| Compound | Symmetry | System | Method | Remark | Result |
|---|---|---|---|---|---|
| Ba₂CaNb₃O₉ | Cmmm | - | LDA | - | DOS within ~0.4 eV of EF 0.235 states/eV per atom |
| Sn₂GePb₅ | P3m1 | - | GGA-PBE | - | DOS within ~0.4 eV of EF 0.288 states/eV per atom |
| WZrTe₄ | P2₁/m | - | PBE+D3(BJ) | - | DOS within ~0.4 eV of EF 0.393 states/eV per atom |
| Mn₅Ga₃ | P6₃/mcm | - | AM05 | - | DOS within ~0.4 eV of EF 0.854 states/eV per atom; degree of spin polarisation around EF -8.80 %; highest spin magnetic moment among all atomic sites 3.120 Bohr magnetons |
| W₃MoSe₂Te₆ | Pm | biaxially strained by -3% in the (001) plane | r2SCAN+D3(BJ) | - | DOS within ~0.4 eV of EF 0.232 states/eV per atom; energy difference ΔE with respect to the unstrained lattice 27.59 meV atom⁻¹; mean in-plane normal stress in the tension-positive convention -6.295 GPa |
| Pd₄SiGe₃ | P2₁/m | at p = 6 GPa | GGA-PBE | - | DOS within ~0.4 eV of EF 0.272 states/eV per atom |
| GeSi₅C₅Sn | P3m1 | - | GGA-PBEsol | - | DOS within ~0.4 eV of EF 0.156 states/eV per atom |
| MoCo₂ | P6₃/mmc | lattice fixed to that of TaCo₂ | GGA-PBEsol | doubtful | DOS within ~0.4 eV of EF 1.522 states/eV per atom |